Computed values

* Bi1 La2 N1 (space group #129), (100) slab, 11.9 Å thick: BEEF-vdW (remark: doubtful: it includes the strain energy of another functional's geometry) surface formation energy 0.8 J/m^2
* Pb3 S1 Te3 Zn1 (space group #38): GGA-PBEsol lowest optical phonon frequency at Γ (imaginary shown as negative) 29.67 cm⁻¹
* Ni3 Ti2 (space group #63), (001) slab, 8.5 Å thick: r²SCAN electronic DOS in a window of about ±0.2 eV centered on the Fermi energy 0.773 states/eV per atom
* Cd4 Mg2 S5 Se1 (space group #8): HSE theoretical largest energy gap near the Fermi level 2.756 eV, theoretical E_LUMO − E_HOMO 2.756 eV
* Ba3IrO6 (space group C2/m), (010) surface, 6.0 Å film: r²SCAN (remark: not the ground state) E_vac − E_CBM 2.7 eV
* Al1 Ni1 Ta4 (space group #124), tin at the aluminum position, sublattice concentration 1/4: r2SCAN+SOC (remark: doubtful: it includes the strain energy of another functional's geometry) substitution energy E_sub 0.9 eV
* H1 Nb1 S2 (space group #160), nanosheet, layer count 3: HSE06+D3 out-of-plane distance between the outermost atoms 15.90 Å, mean spacing of neighbouring layers 6.329 Å
* Cd2 Ge1 Se4 (space group #82), neutral oxygen at an interstitial site, 35 atoms per supercell, pure elements as reference: GGA-PBEsol formation enthalpy -0.5 eV
* Al3 Co1 Pd2 (space group #123): GGA-PBEsol total magnetic moment per atom 0.1 Bohr magnetons per atom
* powellite (CaMoO4), vanadium at the molybdenum position, sublattice concentration 1/8: GGA-PBEsol net spin magnetisation per cell 1 μB, largest local spin magnetic moment μ_spin 0.148 μB
* Ca2Zn2CuAl (space group Cmcm): OFR2 (remark: doubtful: it includes the strain energy of another functional's geometry) mixing energy relative to Ca2Zn3Al and Ca2Cu3Al in the P63/mmc structure 0.781 meV/atom
* Ga1 Rh1 U1 (space group #189), lead at the gallium position, with 16.7% lead: GGA-PBEsol lattice constant a 6.838 Å, unit-cell parameter c 4.055 Å, average distance from the dopant site to its 12 nearest neighbors 3.025 Å, volume change per atom 3.378 %
* Br1 Ca3 Cl1 I1 P1 (space group #47): r²SCAN orientationally averaged effective hole mass (harmonic average) 0.421 m₀, G_VRH 25.53 GPa, VRH-averaged elastic modulus E 62.76 GPa, Poisson's ratio (Hill) 0.229, longitudinal sound velocity vl (polycrystalline) 4.817 km/s, transverse sound velocity vt of the polycrystalline aggregate 2.855 km/s
* Al1 Pd1 Ti1 (space group #194): HSE electronic DOS in a window of about ±0.4 eV centered on the Fermi energy 0.502 states/eV per atom
* Nb1 P1 Ta2 (space group #63), (010) slab, 9.6 Å thick: mBEEF electronic DOS in a window of about ±0.2 eV centered on the Fermi energy 0.788 states/eV per atom
* Ge2 Ni2 Pd1 W1 (space group #99): r2SCAN+rVV10 electronic DOS in a window of about ±0.4 eV centered on the Fermi energy 0.663 states/eV per atom
* Ba5 Sr4 (space group #139), (100) slab, 7.2 Å thick: vdW-DF-cx theoretical band-gap energy 0.0 eV
* Co4 Mn1 Ni4 (space group #139), (100) slab, 14.8 Å thick: r²SCAN electronic DOS in a window of about ±0.2 eV centered on the Fermi energy 0.905 states/eV per atom, spin polarization near the Fermi level -73.67 %, largest local spin magnetic moment μ_spin 3.588 μB
* Eu2CN2Cl2 (space group C2/m), (100) surface, 14.2 Å film: HSE E_vac − E_CBM 1.1 eV
* Sn1 Zr8 (space group #139): GGA-PBEsol bulk modulus B0 103 GPa
* Au5 O2 Rb7 (space group #71), fluorine at the oxygen position, sublattice concentration 1/4: GGA-PBEsol d_avg (doped site to nearest atom) 2.092 Å
* La2 Se12 Ti13 (space group #12), pair in the far arrangement: HSE (remark: doubtful: it includes the strain energy of another functional's geometry) pair interaction energy E_int (negative values indicate attraction) -1.742 eV
* MgAuIn (space group F-43m), (110) surface, 11.4 Å film: HSE theoretical band-gap energy 0.0 eV
* Al1 Mo1 Ta1 W1 (space group #139): MACE-MPA-0 (machine-learned potential) ΔHf -0.1 eV atom⁻¹